bare β-Si3N4(0001), C atom (bonded to 3 H and C; 4.3 Å above the adsorbate-free surface's top heavy atom; one of 2 alike) of intact adsorbed SiH3(NiPr2), coverage 0.67 per nm² by PBEsol ΔSCF on r²SCAN+rVV10 geometries (remark: not checked against measurements; the surface is metastable, as it has a lower form; at best metastable, as a reacted form is lower) → core-level C 1s binding-energy shift (relative to C bonded to 3 H and C in gaseous SiH3(NiPr2)) 0.86 eV
α-cristobalite SiO2(101) with 4.9 single silanols per nm², C atom (in a molecule with no bond to the surface; bonded to 3 H and C; one of 3 alike) of intact adsorbed Sb(OEt)3, coverage 0.61 per nm² by HSE06 ΔSCF on r²SCAN+rVV10 geometries (remark: not checked against measurements; less sure, as electrons probably drifted into a level that the hole pulls down) → core-level C 1s binding-energy shift (relative to C bonded to 3 H and C in gaseous Sb(OEt)3) 0.00 eV